Simulation summary

Calculations on the point defect F_S in SrGaAlS4 [P4/nbm, tetragonal] with r2SCAN with HSE06 band edges yield a number of unpaired electrons (q = +1) of 0.00, a number of unpaired electrons (q = 0) of 1 and a number of unpaired electrons (q = -1) of 0.00.